With r2SCAN, we obtain for CdPtO2(OH)2 [#12] a V/N of 10.7 Å3/atom.
With r2SCAN, we obtain for Co2FeAl [#225] a shear modulus of elasticity of 120 GPa and a tensile modulus of 302 GPa.